First-principles data

antipolar orthorhombic (Pbca) ZrO2 with Al on 6.25% of the cation sites, Ce on 3.12% of the cation sites and compensating vacancies on 1.56% of the O sites, stress-free, one quasi-random Zr29Al2CeO63 cell by r2SCAN+rVV10 -> CN_eff(O) 3.3, average bond length lav of O 2.129 Å
gas-phase dissociation SiMe3(iPr) → SiMe3 + iPr by PBE0-D3(BJ)//ωB97X-D3(BJ) (remark: not checked against measurements) -> bond dissociation energy (BDE) at 0 K 3.40 eV
Ti at the Σ11 (113)[1-10] symmetric tilt grain boundary in fcc Al, substituting for Al, 7.56 solute atoms per nm² by LAK + Landauer transport (remark: the same calculation in r2SCAN missed its lab check on pure metals' clean boundaries; may not be converged) -> change in specific resistance relative to the clean grain boundary 0.951 fΩ m², area-normalized resistance 1.31 fΩ m², average probability of electron reflection 64.9 %, Landauer G/A 0.4949 ×10¹⁵ S/m²
indium(III) phosphide (space group F4̄3m), O_P at the (111) intrinsic stacking fault, charge +1 by PBEsol on rescaled r2SCAN geometries (VASP) (remark: not checked against measurements; uncertain by about 0.005 eV from the potential step across the fault) -> dopant segregation energy at the site closest to the fault plane, taken from the side of the polar fault with the lower dopant energy, negative values meaning segregation is favored 0.004 eV, dopant segregation energy at the most favorable site near the fault, taken from the side of the polar fault with the lower dopant energy, negative values meaning segregation is favored -0.017 eV
gaseous SrI2, name: strontium diiodide by r2SCAN-D4//ωB97X-D3(BJ) (remark: not checked against measurements) -> vertical ionization potential 8.38 eV, AIE (cation rearranges) 8.02 eV, EA_adiab 1.30 eV
parallel bilayer of Bi2Se3 on InSe in AbbA CaBcA stacking, sites lettered from the bottom, anions in capitals, strained to a common lattice by optB86b-vdW (remark: not checked against measurements) -> absolute VBM position (referenced to the vacuum above) -5.731 eV, conduction band edge Ec relative to the vacuum level on the upper side -5.020 eV
diamond cubic Si (space group Fd-3m), interstitial B, charge +1, no free-carrier scattering by HSE06 (partly with r2SCAN force constants) + T-matrix and Boltzmann transport (remark: the same calculation in r2SCAN missed its lab check on dopants that give free carriers; from a small supercell, whose images affect the defect strongly) -> defect concentration for a 10% reduction in lattice thermal conductivity at 300 K 1.5e+19 per cm³, defect concentration for a 50% reduction in lattice thermal conductivity at 300 K 4.2e+20 per cm³
GaSe-like AlS monolayer supported by a monolayer of polar α-phase In₂Se₃, 2×2 on √3×√3 cells, rotated by 30°, the polar layer strained to fit, as the polar layer's dipole switches from away from GaSe-type AlS to toward it by r2SCAN+rVV10 (remark: not checked against measurements) -> ΔE 0.42 meV/Å^2, electrostatic potential step change, top minus bottom vacuum 2.589 V, change in the conduction band offset (GaSe-type AlS's edge minus the polar layer's) -1.233 eV, change in the mean electrostatic potential at GaSe-type AlS's atoms relative to the polar layer's 1.272 V
ruthenium aluminide (space group Pm3̄m), Vac_{Ru} center by RPBE + dilute-defect thermodynamics with r2SCAN vibrations (remark: the same calculation in r2SCAN missed its lab check on diffusion in compounds; uses lower magnetic states in which it wasn't relaxed) -> log10 of the equilibrium defect concentration per lattice site at 400 °C in the stoichiometric crystal -9.9, log₁₀ of the thermal-equilibrium defect concentration per lattice site at 400 °C for an 0.2 at.% Al excess -7.5, log₁₀ of the thermal-equilibrium defect concentration per lattice site at 400 °C for an 0.2 at.% Ru excess -12.2
the gas-phase dissociative ionization e⁻ + GaMe3(OH2) → GaMe2(OH2)⁺ + CH3 + 2 e⁻ by r2SCAN-D4//ωB97X-D3(BJ) (remark: not checked against measurements) -> thermochemical reaction threshold ΔE(0 K) 8.20 eV
amorphous In-Zn-O with In:Zn = 2:1, 16 non-hydroxyl O atoms (those within 4 Å of the defect) at an O vacancy holding two H (charge +2; as one H on metal and a hydroxyl; the missing O was bonded to 2 In and 2 Zn; nearest metals In at 2.0 Å, Zn at 2.1 Å, In at 2.7 Å, Zn at 3.3 Å and Zn at 3.4 Å) by r2SCAN (remark: not checked against measurements; a learned potential made the glass; without the cell's charged background, about 0.2 eV higher per unit of positive charge) -> mean initial-state chemical shift in O 1s binding energy with respect to the same sites in the defect-free host 0.04 eV
near-interface Si dangling bond with two Si and one Ge back-bonds in the HfO₂/SiO₂/Si-strained Si₀.₇₅Ge₀.₂₅(001) stack, 0.4 Å into the Si0.75Ge0.25 from interface 1, the upper (001) face of Si0.75Ge0.25 against SiO2, total charge +1, reaction: Si-H + H on an anion → bare Si + H2 by r2SCAN (remark: one path at one site in one model; the same calculation in HSE06 missed its lab check) -> energy of the transition state relative to the final state 0.95 eV